Calculated properties

| compound | system | method | remark | bond length Cu-H [Å] | shortest bond length Cu-Cu [Å] | longest bond length Cu-Cu [Å] | bond length Cu-Si (to the adsorbate) [Å] |
|---|---|---|---|---|---|---|---|
| bare Cu(111) | surface Cu atom (bonded to H and 9 Cu, and to Si of the adsorbate; level with the adsorbate-free surface's top heavy atom; one of 3 alike) beside intact adsorbed Si3H8, coverage 1.14 per nm² | r²SCAN+rVV10 | partly dissociated, with a bond stretched by over 18% | 1.67 | 2.46 | 2.57 | 2.35 |